Computed values

We ran r2SCAN on tetragonal Ba₂CaAg₃Sn₄ (P4̄m2, tetragonal) and found that its permittivity at 633 nm (ε1) is -0.58 and its permittivity at 633 nm (ε2) is 13.

When tetragonal Mg₂NiIr₃Sn₄ (P4̄m2, tetragonal) is calculated with r2SCAN, the width of hyperbolic range is 0.00 eV and the mean interband ε2 from 800 to 2500 nm is 37.

When monoclinic Tl₃Mn₂USe₆ (C2/m, monoclinic) is calculated with r2SCAN+rVV10, the other spins edge below the valence band top is 0.22 eV and the other spins edge above the conduction band bottom is 0.50 eV.

We ran r2SCAN on monoclinic Sr₂IrZn₂ (C2/m, monoclinic) and found that its absorption of a small sphere in water (400 to 700 nm) is 21 μm²/μm³ and its absorption of a small sphere in water (700 to 1350 nm) is 7.5 μm²/μm³.

We ran r2SCAN on Sc3Sn (P63/mmc) and found that its reflectance (450 nm) is 43 %, its reflectance (550 nm) is 52 %, its reflectance (633 nm) is 51 % and its reflectance (650 nm) is 50 %.

We ran r2SCAN on orthorhombic Gd₂HgPb₃ (Cmmm, orthorhombic) and found that its sizes of spin moments (with spin-orbit coupling, Gd) is 7.21 μB.

We ran r2SCAN on ScZrAg (Cmcm) and found that its interband ε2 (3 eV) is 13 and its interband ε2 (5 eV) is 5.7.

We ran HSE06 on orthorhombic (NO)(BrOF₄) (Pnma, orthorhombic) and found that its calculated least direct gap is 4.24 eV and its calculated band gap with spin-orbit coupling is 4.21 eV.

We ran r2SCAN on rhombohedral Y₅Fe₂B₆ (R3̄m, rhombohedral) and found that its calculated band gap is 0.00 eV.

We ran r2SCAN on hexagonal Y₃Mg₃AgAl₂ (P6̄2m, hexagonal) and found that its nearest neighbours (Mg–Ag) is 2.85 Å, its nearest neighbours (Mg–Al) is 2.88 Å and its nearest neighbours (Y–Ag) is 3.12 Å.

We ran r2SCAN on K2Cd(N3)4 (C2/m) and found that its hydrostatic bulk modulus is 17.5 GPa.

When LaCo2Si4 (Pnma) is calculated with r2SCAN, the states at the Fermi level is 0.31 per eV per atom.

When tetragonal NiPdZn₅ (P4/mmm, tetragonal) is calculated with r2SCAN, the shear modulus is 25.1 GPa, the Young's modulus is 70.5 GPa, the Poisson ratio is 0.40, the density is 8.21 g/cm³, the hydrostatic bulk modulus is 120 GPa and the universal anisotropy index is 4.6.

We ran r2SCAN on orthorhombic Pd₅CuAu₆ (Cmmm, orthorhombic) and found that its unscreened plasma energy of free electrons is 5.63 eV, its least unscreened plasma energy over polarisations is 5.53 eV, its plasmonic quality −ε1/ε2 at 633 nm is 0.61, its sunlight absorbed by an opaque piece is 34 %, its daylight through a 10 nm film is 30 % and its width of hyperbolic range is 0.00 eV.

We ran r2SCAN on triclinic Pd₁₃S₂ (P1̄, triclinic) and found that its states at the Fermi level per eV per atom of its element (Pd 4d) is 0.48 and its states at the Fermi level per eV per atom of its element (S 3p) is 0.49.

We ran r2SCAN on Sr2Cu3ZnAl4 (P-4m2) and found that its nearest neighbours (Cu–Al) is 2.53 Å, its nearest neighbours (Zn–Al) is 2.54 Å and its nearest neighbours (Sr–Al) is 3.30 Å.

We ran r2SCAN+U on BaV13O18 (P-1) and found that its electrons per atom (filled shells, Ba 5p) is 5.9, its band centre from the valence band top (filled shells, Ba 5p) is -13.11 eV, its electrons per atom (filled shells, V 3d) is 3.3, its band centre from the valence band top (filled shells, V 3d) is -2.37 eV, its electrons per atom (filled shells, O 2p) is 5.1 and its band centre from the valence band top (filled shells, O 2p) is -5.15 eV.

We ran r2SCAN on hexagonal ScAgAl (P6̄m2, hexagonal) and found that its shear modulus is 52.3 GPa, its Young's modulus is 132 GPa, its Poisson ratio is 0.26, its density is 5.30 g/cm³, its hydrostatic bulk modulus is 88.1 GPa and its universal anisotropy index is 0.21.

When monoclinic La₆P₃OS₂ (C2/m, monoclinic) is calculated with r2SCAN+rVV10, the mean Bader basin volume (La) is 22.3 Å³, the mean Bader basin volume (P) is 30.8 Å³, the mean Bader basin volume (O) is 17.8 Å³ and the mean Bader basin volume (S) is 27.7 Å³.

We ran r2SCAN+rVV10 on triclinic C₅H₁₁O₆P (P1̄, triclinic) and found that its mean Bader charge (C) is 0.57 e, its mean Bader charge (H) is 0.12 e, its mean Bader charge (P) is 3.87 e and its mean Bader charge (O) is -1.33 e.

We ran r2SCAN on PtCu2Zn5 (I4/mmm) and found that its absorption of a small sphere in water (400 to 700 nm) is 23 μm²/μm³ and its absorption of a small sphere in water (700 to 1350 nm) is 1.8 μm²/μm³.

When beta-LiAsSe₂ is calculated with r2SCAN, the gap slope with pressure is -134 meV/GPa, the calculated gap slope with log volume is 3.01 eV, the calculated least direct gap slope with log volume is 2.61 eV and the hydrostatic bulk modulus is 22.4 GPa.

When rhombohedral AuIrSe₂ (R3̄m, rhombohedral) is calculated with r2SCAN shifted to the HSE06 gap, the calculated onset above band gap is 0.61 eV, the onset of direct absorption at 10 per μm is 2.29 eV, the direct absorption at 589 nm is 0.00 per μm and the efficiency of an ideal solar cell 0.5 μm thick by direct absorption is 12.9 %.

When MgZn3F8 (Cm) is calculated with r2SCAN, the mean Bader basin volume (Mg) is 4.6 Å³, the mean Bader basin volume (Zn) is 9.1 Å³ and the mean Bader basin volume (F) is 14.9 Å³.

We ran r2SCAN shifted to the HSE06 gap + spin-orbit coupling on triclinic CaBi₆O₄(AsO₄)₄ (P1̄, triclinic) and found that its refractive index at long wavelengths is 2.11, its electronic permittivity is 4.43, its refractive index at 589 nm is 2.17, its birefringence at long wavelengths is 0.050, its birefringence at 589 nm is 0.059 and its Abbe number is 23.

When orthorhombic Sr₃Zn₃In₂ (Cmcm, orthorhombic) is calculated with r2SCAN (remark: metallic, and in good metals electrons carry most of the heat), the bulk over shear modulus is 2.07, the longitudinal sound speed is 3.43 km/s, the transverse sound speed is 1.86 km/s, the mean sound speed is 2.07 km/s, the Debye temperature is 204 K and the minimum lattice thermal conductivity is 0.43 W/(m K).

We ran r2SCAN on monoclinic K₃Gd(BH₄)₆ (P2₁/c, monoclinic) and found that its magnetisation is 0.23 T.

We ran r2SCAN+rVV10 on tetragonal Fr₂RbTaTe₄ (I4̄2m, tetragonal) and found that its nearest neighbours (Ta–Te) is 2.62 Å, its nearest neighbours (Rb–Te) is 3.55 Å and its nearest neighbours (Fr–Te) is 3.78 Å.

We ran r2SCAN on cubic TiVMoIr (F4̄3m, cubic) and found that its elastic constant (C11) is 471 GPa, its elastic constant (C12) is 136 GPa and its elastic constant (C44) is 96.4 GPa.

We ran r2SCAN on orthorhombic Sr₂Ag₃Ga₂ (Cmcm, orthorhombic) and found that its field gradient Vzz (Ga) is 4.65 ×10²¹ V/m², its field gradient's asymmetry (Ga) is 0.90, its quadrupole coupling size (Ga) is 19.2 MHz and its highest NQR line (Ga) is 10.8 MHz.

When monoclinic CoNb₂O₆ (C2/m, monoclinic) is calculated with r2SCAN+U, the quadrupole coupling size (Nb) is 57.2 MHz and the highest NQR line (Nb) is 9.28 MHz.

When hexagonal La₃Y₂Ge₃ (P6₃/mcm, hexagonal) is calculated with r2SCAN, the magnetic moment is 0.31 μB per atom.